DFT results

Task: estimate the SevenNet-0 (machine-learned potential) result for hexagonal Sc-Au-Ga compound ScAuGa (#189).
Answer: volume per atom 18.7 A^3/atom

Task: estimate the PBEsol result for orthorhombic Cu2CdSiS2Se2 (#42) (remark: without LO-TO splitting).
Answer: highest-frequency Γ mode without LO–TO splitting 458 cm-1

Q: What does LDA give for trigonal potassium lithium iridium chloride (KLiIrCl6) (#149)?
A: The calculated VBM–CBM gap is 0.00 eV.

Q: What does PBEsol+DMFT give for tetragonal rubidium rhodium oxide (Rb3RhO4) (#139) (under uniaxial strain of -1% in the [100] direction)?
A: The instantaneous d-shell moment (maximum over sites) is 1.452 μ_B.

Q: What does PET-OMat-S (machine-learned potential) give for triclinic Au5AsS4 (#2) (remark: doubtful: it relaxed to a cell whose proportions differ from the given one's by over 8%; without LO-TO splitting)?
A: The highest-frequency Γ mode without LO–TO splitting is 342 cm-1.

Q: What does PET-OMat-S (machine-learned potential) give for trigonal zirconium molybdenum vanadium nitride (ZrMo3V2N6) (#156) (remark: without LO-TO splitting)?
A: The highest-frequency Γ mode without LO–TO splitting is 596 cm-1.

Task: estimate the BLYP result for cubic iridium silicide (IrSi2) (#225).
Answer: density of electronic states g(E) within roughly 0.2 eV on either side of the Fermi level 0.377 states/eV per atom, mean Fermi velocity ⟨vF⟩ 7.607 10⁵ m/s, modulus of rigidity (Hill average) 24.31 GPa, polycrystalline Young's modulus (Hill) 69.10 GPa, C11 168.2 GPa and C12 135.8 GPa

Task: estimate the rVV10 result for monoclinic C8H7SbTe2 (#4) (-0.5% equibiaxial strain in (001)) (remark: doubtful: the cell isn't fully relaxed).
Answer: energy difference ΔE with respect to the unstrained lattice 0.134 meV/atom and mean biaxial stress (tension positive) -0.161 GPa

Task: estimate the PBEsol result for cubic nickel germanide (NiGe) (#198).
Answer: formation energy from the elements -0.24 eV/atom

Q: What does LDA give for C7H13ClN2O5 (P21/c) (+3.6% shear strain between [001] and [010])?
A: The electron effective mass m* is 3.74 m0.

Q: What does MACE-MPA-0 (machine-learned potential) give for cubic bismuth telluride (BiTe) (#225)?
A: The C11 is 106.1 GPa, the C12 is 12.13 GPa and the C44 is -0.93 GPa.

Q: What does r2SCAN give for monoclinic strontium hafnium platinum oxide (Sr2HfPtO6) (#12)?
A: The formation energy from the elements is -2.76 eV/atom.

Task: estimate the r2SCAN result for tetragonal indium bismuth vanadium oxide (InBiV2O8) (#82).
Answer: electron effective mass m* 1.38 m0

In the lab, Xe (fcc, Fm-3m) at ambient pressure shows a band gap of 9.3 eV.
Q: What does rVV10 give for hexagonal Xe (#194) (under 4.5 GPa)?
A: The calculated direct band gap is 6.163 eV.

Q: What does HSEsol+SOC give for tetragonal Mg-Hf-Pt-Zn compound MgHfPtZn (#131)?
A: The calculated VBM–CBM gap is 0.00 eV.

Task: estimate the LDA result for a sheet of ScAlCl6 (+1.5% biaxial strain in its plane).
Answer: ionization potential 8.27 eV